Calculated properties

- unsaturated bond on a Si atom bonded to three O atoms, close to the interface of SiO$_{2}$ on Si(110), 4.3 Å into the amorphous SiO2 from interface 2, total charge 0, reaction: Si• + NH3 → Si-NH2 + H: RPBE (remark: one path at one site in one model; the bonds that change differ from those named; not checked against measurements) transition-state energy, E$_{TS}$, with the bare neutral dangling bond and NH$_{3}$ in the gas phase as the energy zero 0.95 eV, final-state energy on the reaction path, measured from the unreacted neutral dangling bond and isolated NH$_{3}$ 0.80 eV